PBEsol ΔSCF on r²SCAN geometries predicts that the complex formed by a Na-for-Sn substitution and an Y-for-Sn substitution in α-SnO (charge 0, atom: Na with 4 O at 2.30 to 2.35 Å, part of the defect) (remark: such values missed their lab check, which had only other elements) has a core-level Na 1s binding-energy shift (relative to Na on Sn's site at charge -1) of 0.29 eV.
r²SCAN-D4//ωB97X-D3(BJ) predicts that the gas-phase dissociative electron attachment e⁻ + Ni(Me-amd)2 → Ni(Me-amd)⁻ (rearranged) + Me-amd (Me-amd: N,N'-dimethylacetamidinato) (remark: not checked against measurements; lacks the spin-orbit correction) has a thermochemical threshold energy at 0 K of 3.31 eV.
rev-vdW-DF2 predicts that the reaction Hf(CH2)(CH3)Cp2* → Hf(CH3)Cp2* + CH2* on Si-terminated HfSi(210) (axes b < c < a) has a Hf-C distance in the transition state (breaking bond) of 3.36 Å, a magnitude of the transition state's imaginary frequency (rigid slab) of 28 cm-1, a net Bader charge on the adsorbate in the transition state of -0.90 e and a zero-point correction to the forward barrier of -0.06 eV.
r²SCAN ΔSCF on r²SCAN+rVV10 geometries predicts that a Ga atom (in C12H31GaN3; bonded to 3 N, and to O of the surface) of reacted Ga(NEt2)3 (turned into C12H31GaN3 (with H from the slab, on O)) on silanol-terminated SiO₂ (α-cristobalite, (101) face) with 4.9 single ≡Si–OH sites per nm² (adsorption density 0.61 nm⁻²) (remark: its lab check passed, but had no case like this; its calibration, in a metal, may not carry over; other products may be lower) has a core-level Ga 2p3/2 binding energy (from the vacuum level of the adsorbate-free surface, calibrated to one measured line) of 1122.92 eV.
r²SCAN predicts that N_O with added H near the a-HfO₂/a-InGaZn₄O₇ interface (6.7 Å into the a-InGaZn₄O₇ from interface 1) (remark: one site in one model; the glass itself may hold the carrier; the passivant doesn't stay bonded at the defect; includes a wider rearrangement of the stack; an unsure charge correction; its depth differs with its charge; the same calculation in HSE06 missed its lab check) has a transition level above valence band of amorphous InGaZn4O7 (+6/0) of 0.86 eV.
RPBE on rescaled r²SCAN geometries predicts that the Ru_Cu-O_i pair in CuAl₂ (I4/mcm) (θ phase, supercell of 96 sites, pair separation 3.82 Å, 1 common host neighbour, O coordinated by 4 Al) (remark: not checked against measurements) has a binding energy (positive if they attract) of 0.123 eV.
r²SCAN+rVV10 on rescaled rev-vdW-DF2 geometries gives Co/Si-terminated CoSi(100) with one Co atom 0.9 Å below the surface replaced by Zr (Zr shifts off the site during geometry optimization) (remark: the same calculation in rev-vdW-DF2 missed its lab check on pure metals; the slab may have a lower magnetic state; run without spin, though it may be magnetic; a host atom moved far off its site) a segregation energy (from the like site 4.3 Å deep, negative if this site is favored) of -3.61 eV.
HSE06 gives the complex formed by an Al-for-Hf substitution and an Al-for-Hf substitution in ordered Hf₀.₅Zr₀.₅O₂ (Pc) (polar orthorhombic phase, Hf and Zr in alternate (001) planes, charge -1, spin 1/2, about C1 symmetry, nucleus: Al with 5 O at 1.86 to 2.21 Å, part of the defect, 2.75 Å from the atom with the most spin) (remark: this charge is never the stable one; the isotropic part lacks core polarization) an isotropic ²⁷Al hyperfine coupling a of -4.31 MHz and an axial ²⁷Al hyperfine coupling b (A∥ = a + 2b) of 0.58 MHz.
PBEsol ΔSCF on r²SCAN+rVV10 geometries gives an N atom (bonded to 3 C and Al) of intact adsorbed AlH3(NMe3) on pristine Mo(110) (adsorption density 0.89 nm⁻²) (remark: its lab check passed, but had no case like this; at best metastable, as a reacted form is lower; the hole is probably overscreened in this small cell) a core-level N 1s binding energy (from the Fermi level, calibrated to one measured line) of 402.13 eV.
PBEsol on r²SCAN geometries gives one impact of a neutral 25 eV F atom on fluorinated monoclinic HfO2(-111), with 18.3 F per nm² (incident along the normal, aimed at a point 0.1 Å from the highest Hf atom, on a line that passes 0.54 Å from F 1.8 Å above the top and 0.10 Å from Hf at the top, slab at 0 K) (remark: not checked against measurements; one trajectory, not a mean) a lasting energy change (of the relaxed slab holding the F and whatever left it, at rest, over the untouched slab and the free projectile) of 1.69 eV.
transition-state theory on r²SCAN+rVV10 gives the etch step O3(g) → O (on 1 Se) + O2 (near the surface, with no covalent bond to it) (O3 breaking its O-O bond) on WSe₂ monolayer (simulation cell with a 1.51 nm² cross-section parallel to the surface) (remark: not checked against measurements; a spin crossing wasn't calculated) a log10 of the rate of crossing the barrier in s⁻¹ (from the gas at 1 Torr, per free site, 25 °C) of -3.9, a log10 of the rate of crossing the barrier in s⁻¹ (from the gas at 1 Torr, per free site, 250 °C) of -0.9, a log10 of the rate of crossing the barrier in s⁻¹ (from the gas at 1 Torr, per free site, 600 °C) of 0.9, a log10 of the rate constant of crossing the barrier in s⁻¹ (from the adsorbed state, 25 °C) of 1.6, a log10 of the rate constant of crossing the barrier in s⁻¹ (from the adsorbed state, 250 °C) of 6.5 and a log10 of the rate constant of crossing the barrier in s⁻¹ (from the adsorbed state, 600 °C) of 9.1.
HSE06 predicts that the complex formed by a Ti-for-Al substitution and a Zn-for-Al substitution in AlN (charge +1, spin 1/2, about Cs symmetry, nucleus: N with 3 Al at 1.85 to 1.88 Å and 1 Zn at 1.95 Å, 3.29 Å from the atom with the most spin, mean of 2 alike) has a principal ¹⁴N hyperfine value (smallest in size) of -0.79 MHz, a principal ¹⁴N hyperfine value (middle in size) of -0.85 MHz, a principal ¹⁴N hyperfine value (largest in size) of 10.0 MHz and a core-polarization part of the isotropic ¹⁴N hyperfine coupling of -3.52 MHz.
HSE06 predicts that an Y-for-Ge substitution in rutile GeO₂ (charge 0, spin 1/2, about Cs symmetry, nucleus: Ge with 6 O at 1.79 to 1.93 Å, 1.93 Å from the atom with the most spin) has a quadrupole coupling eQVzz/h of ⁷³Ge of 29.5 MHz, a field-gradient asymmetry η of 0.67, a net spin on the atom (in its Voronoi cell) of -0.008 electrons, a net s spin on the atom (in its PAW sphere) of -0.003 electrons, a net p spin on the atom (in its PAW sphere) of -0.007 electrons and a net d spin on the atom (in its PAW sphere) of -0.002 electrons.
optB86b-vdW on r²SCAN geometries predicts that a Sb-for-Si substitution in TiSi₂ (Fddd) (chemical-potential range limited by precipitation of the pure elements or by vacancies forming spontaneously, without other compounds as competing phases) (remark: not checked against measurements) has a solution energy (Ti-rich, Sb from bulk Sb) of 0.23 eV and a solution energy (Si-rich, Sb from bulk Sb) of 1.06 eV.
PBEsol on r²SCAN+rVV10 geometries predicts that a shorted FeCAP made of (001)-oriented Pca21 Hf₀.₅Zr₀.₅O₂ and Mo(110) electrodes (8 cation planes thick, ordered alloy, bcc Mo strained to fit the film, abrupt single-domain model, polarization counted from cubic fluorite, with Hf in place of all the outermost cations at its top interface, polarized away from the top interface) (remark: the same calculation in HSE06 missed its lab check) has an electron barrier (interface that the polarization points away from) of 1.31 eV, an electron barrier (interface that the polarization points toward) of 1.39 eV, a hole barrier (interface that the polarization points away from) of 2.73 eV and a hole barrier (interface that the polarization points toward) of 2.65 eV.
PBEsol gives zinc segregated at the Mo(110)∥TiN(001) coincidence interface (0.84 nm² of interface per solute atom, surface cell ratio 12:10, relative rotation 26.2°, residual TiN strain -1.9% / -4.1%) (remark: not checked against measurements; an idealized interface, with no sites tried inside the TiN) a segregation energy from a substitutional site in bulk Mo (negative if bound) (most stable site) of -0.71 eV.
r²SCAN ΔSCF on HSE06 geometries predicts that a Si atom (bonded to 3 N at 1.71 to 1.80 Å and 1 Si at 2.26 Å; 2.3 Å from the defect's centre; 3.6 Å into the amorphous Si3N4 from the interface) at an N vacancy (charge -1; 3.2 Å into the amorphous Si3N4 from the interface) in a stack of Si3N4 on Si(001) (remark: atoms' shifts narrowly missed their lab check; one small model of the interface; the frozen core made Si's shifts 12% too large in test molecules) has a core-level Si 2p binding-energy shift (relative to the same atom without the defect) of -1.59 eV.
r²SCAN+rVV10//rev-vdW-DF2 predicts that HCl adsorbed on Ni-terminated δ-Ni2Si(100) (axes b < a < c) precovered with 15.3 Si per nm² (1.05 nm² cell) (remark: the same calculation in rev-vdW-DF2 missed its lab check on clean surfaces; an adsorbed state may be short-lived; it binds differently on the clean surface) has a change in adsorption energy from the clean surface (positive if weaker) of 0.24 eV.
r²SCAN predicts that SiC (polytype 4H, P63mc) with 7.6×10²⁰ cm⁻³ of Bi impurities at 1.56% occupancy of the C sublattice (periodic array of neutral dopants, hexagonal site next to 4 Si, undoped r2SCAN lattice, site symmetry 3m) (remark: not checked against measurements; another form is close in energy, and other methods may prefer it) has a change from spin-orbit coupling in the Fermi level's depth in the band (undoped host with as many electrons in rigid bands) of 0.000 eV.
r²SCAN predicts that an O atom (bonded to 3 In and 1 Zn; 2.70 Å from the defect) at an O vacancy holding one H (charge -1; as H on metal; the missing O was bonded to 4 In; nearest metals In at 2.1 Å, In at 2.1 Å, In at 2.5 Å, In at 2.6 Å and In at 2.8 Å) in In-Ga-Zn oxide (amorphous, 3:1:1 metal atomic ratio) (remark: such values missed their lab check; a learned potential made the glass; it may ionize in a larger cell; metals trap two of the electrons, and in HSE06 such forms are almost never as stable as charge +1) has a quadrupole coupling C_Q of ¹⁷O of 2.32 MHz and a field-gradient asymmetry η of 0.28.
HSE06 on r²SCAN geometries predicts that a Ga atom (neighbours O at 1.88, 1.91 and 1.91 Å; nearest metal Zn at 2.66 Å; 3.56 Å from the defect) with the most spin in its sphere at an O vacancy holding one H (charge 0; as H on metal; the missing O was bonded to 1 In, 2 Ga and 1 Zn; nearest metals Ga at 1.8 Å, Ga at 2.2 Å, In at 2.4 Å, Zn at 2.9 Å and Ga at 3.6 Å) in In-Ga-Zn oxide (amorphous, 2:3:1 metal atomic ratio) (remark: a learned potential made the glass; it may ionize in a larger cell; this form is never the stable one in HSE06) has a net s spin on the atom (in its PAW sphere) of 0.163 electrons, a net p spin on the atom (in its PAW sphere) of 0.079 electrons and a net d spin on the atom (in its PAW sphere) of 0.011 electrons.
PBEsol ΔSCF on r²SCAN+rVV10 geometries gives a surface Ti atom (bonded to 5 N, and to I of the adsorbate; 0.1 Å below the adsorbate-free surface's top heavy atom) beside intact adsorbed HI on TiN(100) (clean surface) (adsorption density 0.86 nm⁻²) (remark: its lab check passed, but had no case like this; at best metastable, as a reacted form is lower) a core-level Ti 2p3/2 binding-energy shift (relative to the substrate's own line) of 0.04 eV.
r²SCAN predicts that the complex formed by a P-for-Si substitution and a P-for-Si substitution in Si₂N₂O (Cmc2₁) (q = 0) has a Bader charge of N (one atom 3.9 Å from the defect's centre) of -2.25 e and a Bader charge of N (one atom 4.1 Å from the defect's centre) of -2.31 e.
r²SCAN+rVV10 gives the removal of one surface atom as C(g) on diamond(100)-(2×1), with one H on each dimer atom, after adsorbing 15.8 O per nm² (1.01 nm² cell) (remark: not checked against measurements; an upper bound) a removal energy (at the easiest site found, with any ligands taken from the surface) of 9.64 eV.